Computed values

Q: What does HSE06 give for a P vacancy near the interface of pseudomorphic In0.5Ga0.5As on InP(001) (2.3 Å into the InP from interface 1, at a site bonded to 4 In) (remark: one site in one model; one charge is only metastable; this method missed its lab check)?
A: The optical (vertical) defect level for charge +3 → +2, referenced to the valence band edge of In0.5Ga0.5As is 0.45 eV, the E(q = +2, geometry of q = +3) − E(q = +2, relaxed geometry) is 0.46 eV and the mass-weighted displacement ΔQ between charge states +3 and +2 is 7.7 amu^½ Å.